DFT results

- As₄HfNi₄TiZr (Pm, #6), Ta dopant on a Ti site, sublattice concentration 1/4: DFT (r2SCAN) lattice constant a 6.286 Å, lattice constant b 3.766 Å, lattice constant c 7.170 Å, mean distance from the doped site to its 5 nearest neighbours 2.614 Å, change in volume per atom 0.195 %
- lanthanum sulfide (La₂S₃) (C2/m, #12), (010) surface plane, slab thickness = 12.6 Å: hybrid DFT (HSE06) electron affinity 2.41 eV
- CdSe₇Zn₆ (R3m, #160), neutral O interstitial, 42-atom simulation cell, with respect to the elemental phases: hybrid DFT (HSE06) (remark: doubtful: it includes the strain energy of another functional's geometry) formation energy 0.34 eV
- sodium tricyanomethanide (NaC₄N₃) (P1̄, #2), B dopant on a C site (site 2 of 4), x_B = 3.12%: DFT (r2SCAN) net spin moment of the cell 1 μB, largest spin moment on one atom 0.234 μB
- Ag₃Mg₂Sc₂ (R3̄m, #166): PET-OMat-S (machine-learned potential) formation energy -0.19 eV/atom
- AgAlAu₄Mg₂ (112̄0) (R3̄m, #166), slab thickness = 6.8 Å: DFT (PBEsol) density of states within about 0.2 eV of the Fermi level 0.366 states/eV per atom
- As₄Bi₃Pt₄Sb (R3, #146): hybrid DFT (HSE06) calculated band gap 0.00 eV
- NbW3 (Immm): DFT (PBEsol) shear modulus (Hill average) 129.8 GPa, Young's modulus (Hill average) 338.4 GPa, Poisson's ratio (Hill average) 0.304, longitudinal speed of sound in a polycrystal 5.255 km/s, transverse speed of sound in a polycrystal 2.790 km/s, elastic Debye temperature 368.0 K
- At₂Sn, Al dopant on a Sn site in a sheet, sublattice concentration 1/12: DFT (r2SCAN) lattice constant a 4.576 Å, height between the outermost atoms 3.883 Å, mean distance from the doped site to its 6 nearest neighbours 3.087 Å, change in area per atom -0.929 %
- O₈Sr₂Zr₃ (C2/m, #12): LC-ωPBE calculated band gap 11.27 eV
- CdClO₂Sb (010) (P2₁/m, #11), slab thickness = 12.0 Å: hybrid DFT (HSE06) calculated band gap 3.50 eV
- NbTaVW, thin film exposing the (110) face, ~11 Å thick: hybrid DFT (HSE06) calculated band gap 0.00 eV
- ScZr4N5 (I4/m), (110) surface, 15.2 Å film: DFT (PBEsol) work function 2.38 eV
- chalcopyrite MgSiAs2 (I-42d), Cl substituting for As, 3.12% Cl: TM (remark: doubtful: the cell's symmetry or starting geometry may have kept it from a lower structure) net spin moment of the cell 1.997 μB, largest spin moment on one atom 0.227 μB
- BaGe₃Rh (100) (I4mm, #107), slab thickness = 4.5 Å: DFT (PBEsol) surface energy 0.93 J/m2
- TaV2W2Si10 (I4/mmm): DFT (PBEsol) bulk modulus 205 GPa
- BiPtSb (001) (P2₁3, #198), slab thickness = 6.6 Å: hybrid DFT (HSE06) calculated band gap 0.21 eV
- GeSc₂Se (R3̄m, #166), neutral Ge vacancy, 28-atom simulation cell, with respect to the elemental phases: DFT (r2SCAN) formation energy 2.19 eV
- Nb₇Ti (I4/mmm, #139): r2SCAN+SOC density of states within about 0.2 eV of the Fermi level 1.563 states/eV per atom
- Ba₃IrNaO₆ (R3̄c, #167), neutral Ba vacancy, cell size N_atoms = 44: hybrid DFT (HSE06) density of states within about 0.4 eV of the Fermi level 0.084 states/eV per atom, spin polarisation near the Fermi level -96.07 %, net spin moment of the cell 10 μB, largest spin moment on one atom 1.387 μB
- Cu₂MgZn₁₀ (P1̄, #2), Co dopant on a Cu site (site 2 of 2), sublattice concentration 1/4: hybrid DFT (HSE06) density of states within about 0.4 eV of the Fermi level 0.244 states/eV per atom
- Ga3NPAs (Imm2): hybrid DFT (HSE06) formation energy -0.28 eV/atom
- As₂B₃InP₂ (Amm2, #38), neutral As vacancy, cell size N_atoms = 72: DFT (r2SCAN) mean outward shift of the defect site's first shell of neighbours 0.102 Å, largest shift of a host atom 1.835 Å
- Zn2In3 (P4/mbm), (100) surface, 10.8 Å film: DFT (PBEsol) surface energy 0.62 J/m2
- GaIn₃Sb₄ (Pm3̄m, #221): DFT (PBEsol) volume 26.5 Å³/atom
- CaSn2S3 (I4/mmm), (110) surface, 5.7 Å film: hybrid DFT (HSE06) ionization potential 4.61 eV
- MoNb₂Se₁₀Ta₂ (R3m, #160), neutral Se vacancy (site 8 of 10), cell size N_atoms = 45: r2SCAN+D3(BJ) mean outward shift of the defect site's first shell of neighbours 0.258 Å, largest shift of a host atom 0.620 Å
- O₁₂SeW₃ (C2, #5): DFT (PBEsol) energy of mixing from SeO3 and WO3 in the P6322 structure 3.775 meV/atom
- BeCa₂N₂ (100) (I4/mmm, #139), slab thickness = 3.5 Å: DFT (r2SCAN) electron affinity 1.28 eV
- In₂N₈Sc₃Y₃ (P2/m, #10), neutral In vacancy (site 2 of 2), 32-atom simulation cell, with respect to the elemental phases: DFT (PBEsol) formation energy 5.70 eV
- AsHfPd (101̄0) (P6̄2m, #189), slab thickness = 11.5 Å: DFT (r2SCAN) mean distance to the nearest neighbour 2.591 Å, distance between the film's outermost nuclei 10.08 Å, shortest distance between two atoms 2.457 Å
- BeS₂Zn (010) (Pmn2₁, #31), slab thickness = 14.5 Å: WC (remark: doubtful: it includes the strain energy of another functional's geometry) surface energy 0.59 J/m2